* ZrN [Fm-3m], under a constant hydrostatic pressure of 8 GPa, in tension along [100], other stresses relaxed, stress and strain counted from the hydrostatic state: DFT-r2SCAN distance between the Zr-N neighbours that the load stretches most (at 0% tensile strain) 2.271 Å, distance between the Zr-N neighbours that the load stretches most (at 1% tensile strain) 2.294 Å, distance between the Zr-N neighbours that the load stretches most (at 2.5% tensile strain) 2.328 Å, distance between the Zr-N neighbours that the load stretches most (at 5% tensile strain) 2.385 Å, distance between the Zr-N neighbours that the load stretches most (at 7.5% tensile strain) 2.442 Å